DFT results

non-crystalline aluminum niobium magnesium hafnium oxide (Nb/(Al+Nb+Mg+Hf) = 0.3, Mg/(Al+Nb+Mg+Hf) = 0.18, Hf/(Al+Nb+Mg+Hf) = 0.14) by r2SCAN+rVV10 (remark: a learned potential made the glass) → high-frequency dielectric constant ε_∞ 3.66, static relative permittivity 13.3
non-crystalline silicon yttrium boron oxide (Y/(Si+Y+B) = 0.35, B/(Si+Y+B) = 0.2) by r2SCAN+rVV10 (remark: a learned potential made the glass) → high-frequency dielectric constant ε_∞ 2.88, static relative permittivity 9.23
non-crystalline S-As-Ge (32 at.% As and 10 at.% Ge, balance S) by r2SCAN+rVV10 (remark: a learned potential made the glass) → high-frequency dielectric constant ε_∞ 5.66, static relative permittivity 7.80
amorphous Si22Ge19As7Se52 by r2SCAN+rVV10 (remark: a learned potential made the glass) → high-frequency dielectric constant ε_∞ 7.26, static relative permittivity 11.0
non-crystalline silicon yttrium aluminum oxide (Y/(Si+Y+Al) = 0.24, Al/(Si+Y+Al) = 0.11) by r2SCAN+rVV10 (remark: a learned potential made the glass) → high-frequency dielectric constant ε_∞ 2.64, static relative permittivity 7.27
non-crystalline SiBBaON (20.4 at.% Si, 11.6 at.% B, 8 at.% Ba, 47.4 at.% O and 12.6 at.% N) by r2SCAN+rVV10 (remark: a learned potential made the glass) → high-frequency dielectric constant ε_∞ 2.73, static relative permittivity 8.16
non-crystalline Sb-Te-Ge-S (28 at.% Te, 19 at.% Ge and 17 at.% S, balance Sb) by r2SCAN+rVV10 (remark: a learned potential made the glass) → high-frequency dielectric constant ε_∞ 17.7, static relative permittivity 36.2
non-crystalline lanthanum zirconium oxide (Zr/(La+Zr) = 0.43) by r2SCAN+rVV10 (remark: a learned potential made the glass) → high-frequency dielectric constant ε_∞ 4.39, static relative permittivity 24.7
amorphous In66Ga24Sn10 oxide by r2SCAN+rVV10 (remark: a learned potential made the glass) → high-frequency dielectric constant ε_∞ 4.34, static relative permittivity 16.5
amorphous As29Ge16Si13Te42 by r2SCAN+rVV10 (remark: a learned potential made the glass) → high-frequency dielectric constant ε_∞ 12.3, static relative permittivity 19.5
amorphous Hf67Sc33 oxide by r2SCAN+rVV10 (remark: a learned potential made the glass) → high-frequency dielectric constant ε_∞ 4.37, static relative permittivity 20.8
non-crystalline Se-Ge-As-Si (28 at.% Ge, 10 at.% As and 10 at.% Si, balance Se) by r2SCAN+rVV10 (remark: a learned potential made the glass) → high-frequency dielectric constant ε_∞ 8.08, static relative permittivity 12.7
non-crystalline silicon sodium boron oxide (Na/(Si+Na+B) = 0.3, B/(Si+Na+B) = 0.05) by r2SCAN+rVV10 (remark: a learned potential made the glass) → high-frequency dielectric constant ε_∞ 2.26, static relative permittivity 5.53
non-crystalline indium silicon oxide (Si/(In+Si) = 0.3) by r2SCAN+rVV10 (remark: a learned potential made the glass) → high-frequency dielectric constant ε_∞ 3.63, static relative permittivity 12.5
non-crystalline ZrAlON (32.9 at.% Zr, 3.7 at.% Al, 47.6 at.% O and 15.9 at.% N) by r2SCAN+rVV10 (remark: a learned potential made the glass) → high-frequency dielectric constant ε_∞ 5.48, static relative permittivity 25.9
non-crystalline aluminum hafnium oxide (Al0.84Hf0.16O1.58) by r2SCAN+rVV10 (remark: a learned potential made the glass) → high-frequency dielectric constant ε_∞ 3.05, static relative permittivity 9.84
non-crystalline tantalum silicon oxide (Si/(Ta+Si) = 0.26) by r2SCAN+rVV10 (remark: a learned potential made the glass) → high-frequency dielectric constant ε_∞ 3.52, static relative permittivity 12.3
amorphous Si9Se91 by r2SCAN+rVV10 (remark: a learned potential made the glass) → high-frequency dielectric constant ε_∞ 6.80, static relative permittivity 8.29
non-crystalline Si0.677C0.323:H (35 at.% H, density 1.864 g/cm³) by r2SCAN+rVV10 (remark: a learned potential made the glass; the alloy has partly unmixed) → high-frequency dielectric constant ε_∞ 6.16, static relative permittivity 8.43
non-crystalline (Hf0.87Zr0.13)O2 by r2SCAN+rVV10 (remark: a learned potential made the glass) → high-frequency dielectric constant ε_∞ 4.40, static relative permittivity 19.9
amorphous Zr53Al36Ta11 oxide by r2SCAN+rVV10 (remark: a learned potential made the glass) → high-frequency dielectric constant ε_∞ 4.08, static relative permittivity 18.5
non-crystalline SiLaZrON (20.2 at.% Si, 11.2 at.% La, 7.4 at.% Zr, 39.8 at.% O and 21.4 at.% N) by r2SCAN+rVV10 (remark: a learned potential made the glass) → high-frequency dielectric constant ε_∞ 4.09, static relative permittivity 15.6
amorphous Al51Si49 oxide by r2SCAN+rVV10 (remark: a learned potential made the glass) → high-frequency dielectric constant ε_∞ 2.43, static relative permittivity 6.13
non-crystalline aluminum boron oxide (Al0.54B0.46O1.5) by r2SCAN+rVV10 (remark: a learned potential made the glass) → high-frequency dielectric constant ε_∞ 2.52, static relative permittivity 6.51
non-crystalline tantalum titanium oxide (Ta0.82Ti0.18O2.41) by r2SCAN+rVV10 (remark: a learned potential made the glass) → high-frequency dielectric constant ε_∞ 4.47, static relative permittivity 20.3
amorphous Ta77La23 oxide by r2SCAN+rVV10 (remark: a learned potential made the glass) → high-frequency dielectric constant ε_∞ 4.13, static relative permittivity 20.9
non-crystalline SiZrON (30.4 at.% Si, 8.6 at.% Zr, 27.5 at.% O and 33.6 at.% N) by r2SCAN+rVV10 (remark: a learned potential made the glass) → high-frequency dielectric constant ε_∞ 3.85, static relative permittivity 9.26
non-crystalline SiCaON (29 at.% Si, 13 at.% Ca, 31.9 at.% O and 26.1 at.% N) by r2SCAN+rVV10 (remark: a learned potential made the glass) → high-frequency dielectric constant ε_∞ 3.26, static relative permittivity 9.38
non-crystalline Se-Ge-Te (34 at.% Ge and 20 at.% Te, balance Se) by r2SCAN+rVV10 (remark: a learned potential made the glass) → high-frequency dielectric constant ε_∞ 8.53, static relative permittivity 13.8
non-crystalline B0.6N0.4:H (5 at.% H, density 3.420 g/cm³) by r2SCAN+rVV10 (remark: a learned potential made the glass; the glass is under strong stress) → high-frequency dielectric constant ε_∞ 6.80, static relative permittivity 10.7
non-crystalline SiAlON (34.2 at.% Si, 7.5 at.% Al, 15.7 at.% O and 42.6 at.% N) by r2SCAN+rVV10 (remark: a learned potential made the glass) → high-frequency dielectric constant ε_∞ 3.64, static relative permittivity 7.79
amorphous Ge26Sn5Se69 by r2SCAN+rVV10 (remark: a learned potential made the glass) → high-frequency dielectric constant ε_∞ 6.66, static relative permittivity 9.98